DFT results

crystal  symmetry  theory  interband imaginary permittivity ε″ at 3 eV  interband imaginary permittivity ε″ at 5 eV
CaAl$_2$  Imma  r2SCAN  17  3.9